First-principles data

At the r2SCAN meta-GGA level, Ba₂AgAu₇ in P-4m2 shows an energy of formation of -0.49 eV/atom.
According to r2SCAN meta-GGA, BaCu₂GaS₄ in I-42m has an energy of formation of -0.98 eV/atom.
According to r2SCAN meta-GGA, ScMgZr in P4/nmm has a resistivity times mean free path along worst axis of 38.2 ×10⁻¹⁶ Ω m².
At the r2SCAN meta-GGA level, La5YAl6 in Immm shows a bulk modulus of 53 GPa.
At the r2SCAN meta-GGA level, PtCu3Au2 in Cmmm shows a bulk modulus of 175 GPa.
At the r2SCAN meta-GGA level, Li₁₅Nb₁₆O₄₈ in R3 shows a hydrostatic bulk modulus of 111 GPa.
At the r2SCAN+U level, KMnCmWO₆ in P2₁ shows a nearest neighbours (W–O) of 1.83 Å, a nearest neighbours (Mn–O) of 2.11 Å, a nearest neighbours (Cm–O) of 2.38 Å and a nearest neighbours (K–O) of 2.57 Å.
According to r2SCAN meta-GGA, Sr₃Mg₂P₄ in C2/m has a mean Bader basin volume (Sr) of 19.6 Å³, a mean Bader basin volume (Mg) of 6.6 Å³ and a mean Bader basin volume (P) of 37.2 Å³.
At the r2SCAN meta-GGA level, LaNi2SnN in Cmcm shows a states at the Fermi level per eV per atom of its element (La 5d) of 0.35, a states at the Fermi level per eV per atom of its element (La 4f) of 0.087, a states at the Fermi level per eV per atom of its element (Ni 3d) of 0.69, a states at the Fermi level per eV per atom of its element (Sn 5s) of 0.030, a states at the Fermi level per eV per atom of its element (Sn 5p) of 0.42 and a states at the Fermi level per eV per atom of its element (N 2p) of 0.36.
At the r2SCAN meta-GGA level, Sc₂Co₃Ir in P6₃/mmc shows a mean spins with what they induce (Co) of 1.15 μB.
According to r2SCAN+rVV10, ordered Sr₄As₂.₅P₀.₅ in I-4 has an energy of formation of -1.31 eV/atom.
According to r2SCAN meta-GGA, Hf4Pd2In5 in P2/m has an energy of formation of -0.41 eV/atom.
At the r2SCAN+rVV10 level, NH₄InCl₄ in I4₁/a shows a mean Bader basin volume (N) of 14.9 Å³, a mean Bader basin volume (H) of 2.9 Å³, a mean Bader basin volume (In) of 16.0 Å³ and a mean Bader basin volume (Cl) of 33.5 Å³.
According to r2SCAN meta-GGA, HfZr₂TiCu₂ in P4mm has a mean Bader charge (Hf) of 0.39 e, a mean Bader charge (Zr) of 0.68 e, a mean Bader charge (Ti) of 0.92 e and a mean Bader charge (Cu) of -1.24 e.
According to HSE06 hybrid DFT, TiH₂Cl₃ in P6₃/mmc has a computed least direct gap of 2.53 eV.
According to r2SCAN meta-GGA, TiPt7 in I4/mmm has a mean interband ε2 from 800 to 2500 nm of 76.